DFT results

Within SevenNet-l3i5+D3(BJ) (machine-learned potential), the neutral O interstitial in rhombohedral Ga2In2S3Se in R3m (32-atom supercell, referenced to the pure elements) is found to have a formation enthalpy of -0.2 eV. Within PET-OMat-S (machine-learned potential), neutral interstitial H in cubic CoKRb2H6 in Fm-3m (40-atom supercell, referenced to the pure elements) is found to have a formation enthalpy of 0.6 eV. A neutral vacancy on the N sublattice (site 4 of 4) in trigonal NbTi5C2N4 in P3m1 (48-atom supercell, referenced to the pure elements) was studied in r2SCAN (remark: doubtful: the cells may differ in a second way, such as a distortion that only some of them made, so their differences needn't come from the stated change), where its formation enthalpy equals 2.9 eV. A neutral Hf-on-Cu antisite (11-fold site) in SrHfCu4Al2 in P-6m2 (32-atom cell, from the pure elements) was studied in HSE06 (remark: doubtful: it includes the strain energy of another functional's geometry), where its formation enthalpy equals 2.1 eV. Within optB86b-vdW, the neutral F interstitial in trigonal Ti2ZrBa3O9 in P-3m1 (30-atom supercell, referenced to the pure elements) (remark: doubtful: it includes the strain energy of another functional's geometry) is found to have a formation enthalpy of 1.6 eV. Within r²SCAN+rVV10, the neutral Li interstitial in trigonal GaNiTlF6 in P312 (27-atom supercell, referenced to the pure elements) is found to have a formation enthalpy of -0.9 eV. Within PBEsol+D3(BJ), a neutral Au-on-As antisite in K3Au3As2 in R-3m (32-atom cell, from the pure elements) (remark: doubtful: it includes the strain energy of another functional's geometry) is found to have a formation enthalpy of 1.8 eV. Within vdW-DF2, a neutral vacancy on the Co sublattice (8-fold site) in rhombohedral Ga3Co2Fe3 in R3m (48-atom supercell, referenced to the pure elements) (remark: doubtful: it includes the strain energy of another functional's geometry) is found to have a formation enthalpy of -0.1 eV. Within r2SCAN, a neutral vacancy on the Pb sublattice (site 2 of 4) in orthorhombic Sn2Pb4S3Se3 in Pmm2 (24-atom supercell, referenced to the pure elements) is found to have a formation enthalpy of 1.6 eV. Within r²SCAN+rVV10, a neutral vacancy on the Sc sublattice (next to 12 Co, 3 Sc and 1 Zr) in rhombohedral Co8ZrSc3 in R3m (36-atom supercell, referenced to the pure elements) is found to have a formation enthalpy of -1.8 eV. A neutral vacancy on the Sn sublattice in tetragonal SnHf2Sb3 in P-4m2 (24-atom supercell, referenced to the pure elements) was studied in r2SCAN, where its formation enthalpy equals -0.3 eV. Within SG4, a neutral vacancy on the Se sublattice in triclinic Ge7S3SeTe3 in P1 (70-atom supercell, referenced to the pure elements) (remark: doubtful: it includes the strain energy of another functional's geometry) is found to have a formation enthalpy of 1.8 eV. Within PET-OMat-S (machine-learned potential), a neutral vacancy on the Sr sublattice in cubic SnInSr2 in Fm-3m (32-atom supercell, referenced to the pure elements) is found to have a formation enthalpy of 1.4 eV. A neutral Ti-on-Ru antisite defect in tetragonal RuTiBa2O6 in P4/mmm (40-atom supercell, referenced to the pure elements) was studied in r²SCAN-L (remark: doubtful: it includes the strain energy of another functional's geometry), where its formation enthalpy equals -6.7 eV. A neutral In-on-Ga antisite defect in famatinite-type In0.75Ga0.25As (32-atom supercell, referenced to the pure elements) was studied in PBEsol, where its formation enthalpy equals 0.2 eV. Within r²SCAN+D4, a neutral Al-on-Ba antisite defect in hexagonal AlBaBO3F2 in P6_3/m (48-atom supercell, referenced to the pure elements) (remark: doubtful: it includes the strain energy of another functional's geometry) is found to have a formation enthalpy of 6.3 eV. Within r²SCAN+rVV10, a neutral vacancy on the Te sublattice in orthorhombic CoGeTe in Pbca (24-atom supercell, referenced to the pure elements) is found to have a formation enthalpy of 3.2 eV. Within rev-vdW-DF2, neutral interstitial Se in triclinic Pt4SSe5Te2 in P1 (24-atom supercell, referenced to the pure elements) (remark: doubtful: it includes the strain energy of another functional's geometry) is found to have a formation enthalpy of 2.5 eV. Within PBEsol, a neutral vacancy on the Sn sublattice in hexagonal Sn2Rh3Y in P6mm (36-atom supercell, referenced to the pure elements) is found to have a formation enthalpy of 3.6 eV. Within vdW-DF2, a neutral O vacancy (site 4 of 4) in CdZn6O7 in Imm2 (28-atom cell, from the pure elements) (remark: doubtful: it includes the strain energy of another functional's geometry) is found to have a formation enthalpy of 2.6 eV. A neutral vacancy on the O sublattice (site 2 of 2) in tetragonal Fe2EuBaO5 in P4/mmm (36-atom supercell, referenced to the pure elements) was studied in PBEsol (remark: not the ground state), where its formation enthalpy equals 3.8 eV. A neutral vacancy on the Bi sublattice in monoclinic Bi2Sb2SeTe5 in C2/m (30-atom supercell, referenced to the pure elements) was studied in PET-MAD-S 1.6+D3(BJ) (machine-learned potential), where its formation enthalpy equals 2.6 eV. A neutral Cd-on-Zn antisite defect in trigonal ZnCd5Se2Te4 in P3m1 (48-atom supercell, referenced to the pure elements) was studied in r²SCAN+rVV10, where its formation enthalpy equals 0.0 eV. Within LDA, the neutral B interstitial in triclinic Al3Ag4 in P1 (28-atom cell, Al-rich growth conditions) (remark: doubtful: it includes the strain energy of another functional's geometry) is found to have a formation enthalpy of 0.7 eV.